DFT results

Q: What does rigid-ion Morse (force field) give for Mg₂TiSiO₆ (R3) (-1% [1-100] uniaxial strain)?
A: The elastic strain energy is 0.805 meV atom⁻¹ and the σ (uniaxial, tension positive) is -2.651 GPa.

Task: estimate the MACE-MPA-0 (machine-learned potential) result for CaCoSO (Cmcm).
Answer: bulk modulus B 76 GPa

Q: What does EAM (force field) give for PdAu₃ (Pm-3m) (constrained to the NiAu₃ lattice)?
A: The polycrystalline shear modulus in the Voigt-Reuss-Hill approximation is 46.44 GPa, the isotropic Young's modulus in the Voigt–Reuss–Hill (VRH) scheme is 129.8 GPa, the elastic constant C11 is 244.9 GPa, the elastic constant C12 is 194.1 GPa, the elastic constant C44 is 69.51 GPa and the Hill-averaged Poisson ratio is 0.398.

Q: What does DFT-PBEsol give for ordered Ga₀.₅Al₀.₅N (P3m1) (+1.5% [1-100] uniaxial strain)?
A: The elastic strain energy is 2.267 meV atom⁻¹ and the σ (uniaxial, tension positive) is 4.558 GPa.

Task: estimate the SevenNet-l3i5 (machine-learned potential) result for Rb₂ZnCoCl₆ (P-3m1) (remark: without LO-TO splitting).
Answer: top zone-centre optical mode 259 cm^-1

Task: estimate the DFT-PBE result for Os₂CdZn₄Ga (R-3m).
Answer: DOS within ~0.2 eV of EF 0.394 states/eV per atom

Q: What does rev-vdW-DF2 give for W₂Sn₂SSe₇ (P3m1)?
A: The DOS within ~0.4 eV of EF is 0.262 states/eV per atom.

Task: estimate the DFT (LDA) result for a sheet of ZrS2.
Answer: lowest zone-centre optic mode frequency (negative when imaginary) 166.2 cm^-1

Task: estimate the r2SCAN+rVV10 result for WMo₆ (Fmmm) (under biaxial strain of +2.25% in the (001) plane, other dimensions fixed).
Answer: DOS within ~0.2 eV of EF 0.527 states/eV per atom, elastic strain energy 29.95 meV atom⁻¹ and avg. in-plane stress (+ = tension) 13.10 GPa

Task: estimate the DFT-PBEsol result for AgCuGa₂Se₄ (I-4) (-2.25% uniaxial deformation along [110], cell otherwise fixed).
Answer: average nearest-neighbor distance 2.409 Å, distance from gallium to the closest atom in its first coordination shell 2.409 Å and longest Ga bond length in the first coordination shell 2.429 Å

Q: What does DFT-PBEsol give for Mn₂Fe₅Pt (Amm2) (constrained to the Mn₂Fe₅Ni lattice)?
A: The average nearest-neighbor distance is 2.372 Å and the average distance from the Pt site to its 14 nearest neighbors is 2.580 Å.

Q: What does PET-OMat-S+D3(BJ) (machine-learned potential) give for YSc₃AlN₅ (Cm) (+0.5% (010) biaxial strain)?
A: The mean atomic volume is 11.5 Å^3/atom.